Q: What does r²SCAN give for CuGe₄Se₃Te₂ (No. 107) (1 GPa)?
A: The density of states within about 0.2 eV of the Fermi level is 0.372 states/eV per atom.

Task: estimate the GW (G0W0@r2SCAN) result for ordered CaZr₀.₅Ti₀.₅O₃ (No. 123).
Answer: onset of strong absorption (10 per μm) 5.035 eV, reflectance at 589 nm 12.29 %, refractive index at 589 nm 2.079, extinction coefficient at 589 nm 0.000, refractive index at 193 nm 2.091 and extinction coefficient at 193 nm 1.051

Task: estimate the r²SCAN result for ordered Ga₀.₅Al₂.₅P₂N (No. 8).
Answer: energy of formation -0.73 eV per atom

Q: What does PBEsol give for CaC₄O₄ (No. 141) (under uniaxial strain of +1.6% in the [100] direction, other dimensions fixed)?
A: The mean electron mass is 2.23 electron masses.